Calculated properties

Compound, Space group, Functional, Remark, net magnetic moment μ [μ_B/atom]
Cu2TiAl, Fm-3m, r2SCAN, -, 0.00
Zr₂AlSe₆, "R3̄m, rhombohedral", r2SCAN+rVV10, the magnetic order is undecided, 0.10
Hf5Ti2B2, Cmmm, r2SCAN, -, 0.00
BeLiP, "P6₃/mmc, hexagonal", r2SCAN, -, 0.00
SrLaMo, I4/mmm, r2SCAN, -, 0.06
TlAsO3, R-3, r2SCAN, -, 0.00
Ti₂BeO₄, "P2₁/c, monoclinic", r2SCAN+U, -, 0.14
Cd3Cr8GeS16, P-4m2, r2SCAN, -, 0.86
Ti₃S₄F, "P1, triclinic", r2SCAN+rVV10, the magnetic order is undecided, 0.05
AlCo₂Mn₂SrGe₂Si, "P4mm, tetragonal", r2SCAN, -, 0.10
CN₂S₂Cl₂, "P2₁/m, monoclinic", r2SCAN+rVV10, -, 0.00
Li₃AlSiO₇C, "P2₁/m, monoclinic", HSE06, -, 0.00
Ni₉WTa₂, "I4/mmm, tetragonal", r2SCAN, -, 0.00
germanium disulfide, "P3₁21, trigonal", r2SCAN, -, 0.00
Cu5SeS4, P-1, r2SCAN+rVV10, -, 0.00
Co₄Mg₃Ge₃, "I4/mmm, tetragonal", r2SCAN, the magnetic order is undecided, 0.25
Bi₄TeS₅, "P2₁/m, monoclinic", r2SCAN, -, 0.00
Zn₂Be₆Fe₅, "R3̄m, rhombohedral", PBEsol, the magnetic order is undecided, 0.64
Mn₂Ti₃H₂, "I4/mmm, tetragonal", r2SCAN, -, 0.27
PdAgF₃, "R3̄c, rhombohedral", r2SCAN, -, 0.00
Zn₃BN₃, "P6₃/m, hexagonal", r2SCAN, -, 0.00
Sr₄Sb₂O₉, "P2₁/c, monoclinic", r2SCAN, -, 0.00
tantalum nitride, "P6₃/mmc, hexagonal", r2SCAN, -, 0.00
Th₂TeS, "P6₃/mmc, hexagonal", r2SCAN+rVV10, -, 0.00